Computed values

Calculations on Cr on Ga's site in InGaZnO4 (P2/m) (Ga and Zn ordered in rows, charge +1, spin 1, about Cs symmetry, nucleus: O with 1 Cr at 1.75 Å and 2 Zn at 2.04 Å, 1.75 Å from the atom with the most spin) with r²SCAN on HSE06 geometries (remark: in a test radical the isotropic part was over 25% off the all-electron value) yield an isotropic part of the ¹⁷O hyperfine tensor of 0.59 MHz and an A$_{dip}$(¹⁷O) (A∥ = A$_{iso}$ + 2A_dip) of -6.88 MHz.